Calculated properties

At the r2SCAN+rVV10 level, a zero-bias junction of FE HfO2(001) (Pca2_1) with N-terminated TaN(111) on both sides (8 cation planes thick, rock-salt TaN strained to fit the film, abrupt single-domain model, polarization counted from cubic fluorite, at the interface that the polarization points toward) (remark: not checked against measurements; an electrode reconstructed; the film reconstructed here) shows a N_contacts/A for Hf(film)–Ta(electrode) of 25.5 per nm², a minimum distance between Hf in the film and Ta in the electrode of 2.88 angstrom and a mean separation of film Hf and electrode Ta atoms in contact across the interface of 3.48 angstrom.

According to transition-state theory on rev-vdW-DF2//r2SCAN+rVV10 (no better than guessing on published processes), the initial uptake of MoO2Cl2 after the inhibitor butanal (100 Pa; a layer with a one-molecule gap in each cell wherever it stays) on bare C54-TiSi2(001) versus amorphous HfO2 with 6.7 OH per nm² (precursor at 10 Pa) (remark: this method missed its lab check on sticking probabilities; first steps on ideal surfaces, not a film's selectivity; one patch of a glass that a learned potential made; the slab has a lower form; this approach missed its lab check on selectivity; uptake on HfO2 is rough) has a log₁₀ of the uptake selectivity ratio, TiSi2(001) over HfO2, at 250 °C of 0.0.

According to r2SCAN meta-GGA, a Ga atom (with a share of the trapped electrons; neighbours O at 1.94, 1.97 and 1.98 Å; nearest metal Zn at 2.46 Å; 1.47 Å from the defect) at an O vacancy (charge 0; the missing O was bonded to 1 In, 1 Ga and 2 Zn; nearest metals Ga at 1.5 Å, Zn at 1.5 Å, Zn at 2.3 Å, In at 2.7 Å and Ga at 3.4 Å) in amorphous InGaZnO_x (In/Ga/Zn molar ratio 1/3/2) (remark: not checked against measurements; a learned potential made the glass; with the core hole its sign may differ) has an initial-state Ga 1s core-level shift (CLS) from the mean Ga binding energy in the defect-free film of 0.32 eV and an initial-state ΔBE(Ga 1s) vs. the same atom without the defect of -0.26 eV.

At the RPBE level, pseudomorphic Ti on bare ZrN(100) (remark: the same calculation in r2SCAN+rVV10 missed its lab check on wetting) shows an energy per atom to add ML 1, referenced to strain-free bulk metal (negative if wetting) of 0.43 eV, an energy cost per atom of growing monolayer 2 from strain-free bulk metal of -0.26 eV, an energy cost per atom of growing monolayer 3 from strain-free bulk metal of 0.09 eV, a change in surface energy on adding the first monolayer, relative to the bulk metal of 0.66 J/m^2 and an adsorption energy per atom of the first monolayer, free-atom reference (positive = exothermic) of 4.38 eV.

At the r2SCAN meta-GGA level, the bound B–vacancy pair, with the vacancy on the C site, in TaC (tantalum monocarbide) in #225 (B next to 6 Ta) (remark: not checked against measurements) shows an Eb of interstitial B to the vacancy (no ZPE, Eb > 0 for attraction) of 4.57 eV and an Eb of interstitial B to the vacancy (with ZPE, Eb > 0 for attraction) of 4.57 eV.

At the rev-vdW-DF2 level, the SiH2N(CH3)2–NiSi(010) adsorption system (nickel/silicon surface termination, Miller indices in the b < a < c setting) shows a longest Si–H bond in the adsorbed species of 1.70 angstrom.

According to r2SCAN+rVV10, a short-circuited metal-ferroelectric-metal capacitor of P4mm BaTiO3(001) with RuO2-terminated SrRuO3(001) as the metal (17 cation planes thick, ending in BaO, cubic perovskite SrRuO3 strained to fit the film, abrupt single-domain model, at the interface that the polarization points away from) (remark: not checked against measurements) has an interface distance d from the film's terminal cations to the electrode's first atomic layer of 2.06 angstrom, a vertical buckling in the electrode's terminating layer at the interface of 0.09 angstrom, a Bader charge summed over the near half of the electrode, per interface area of -1.10 e/nm², an average atoms-in-molecules (AIM) charge q(O) of the film's outermost oxygen of -1.17 e and a maximum height of the film's O atoms above its outermost cation plane of 0.03 angstrom.

At the r2SCAN + T-matrix level, substitutional Er on the Zn site (ErZn) in ZnInGaO4 (indium gallium zinc oxide) in #160 (ordered model, charge +1) (remark: not checked against measurements; the defect's scattering is probably a little low; a weak resonance can come from the cell's size; the real, disordered material conducts heat much less well) shows a ν_res for phonon scattering of 2.1 THz.

At the ωB97X-D3(BJ) level, gaseous CrO2Me2⁺ (doublet, rearranged, cation of: dimethyldioxochromium) shows a ZPE of 2.214 eV.

According to r2SCAN+rVV10, the etch step SOCl2(g) → Cl (on 3 Mo) + SOCl (near the surface, with no covalent bond to it) (SOCl2 breaking its S-Cl bond) on monolayer MoS2, with one top S in 16 missing (1.40 nm² cell) has a ZPE(TS) − ZPE(adsorbed reactant) of -0.02 eV, a zero-point energy correction to the TS energy with respect to the isolated reactants of -0.01 eV and a change in zero-point energy upon adsorption, before reaction of 0.01 eV.

According to HSE06 hybrid DFT, O at an interstitial site in amorphous In-Ga-Zn oxide (In:Ga:Zn = 3:1:1 at. ratio) (at a site where it rests at charge 0 as a peroxide ion, with O bonded to In at 2.19 Å, In at 2.24 Å, and O bonded to Zn at 2.05 Å, In at 2.21 Å, In at 2.22 Å, Fermi level at the conduction band minimum, against ½O2) (remark: a learned potential made the glass; not checked against measurements, and a related check on crystals missed; one site in one model) has an energy required to form the defect in charge state 0 of 1.01 eV and an energy required to form the defect in charge state -2 of -0.17 eV.

At the B2GP-PLYP-D3(BJ)//ωB97X-D3(BJ) level, dissociative electron capture by gaseous RuO2(OH) to give RuO(OH) + O⁻ (remark: not checked against measurements; a ground state's spin is unsure) shows a 0 K thermochemical threshold energy of 3.69 eV.